Computed values

AlCl(NCO) → AlCl + NCO (gas phase) by ωB97M-V//ωB97X-D3(BJ) (remark: not checked against measurements) → bond dissociation energy D_0 2.95 eV
gas-phase dissociation EtCOOH → CH3CH2CO + OH, parent molecule: propionic acid by B2GP-PLYP-D3(BJ)//ωB97X-D3(BJ) (remark: not checked against measurements) → bond dissociation energy D_0 4.57 eV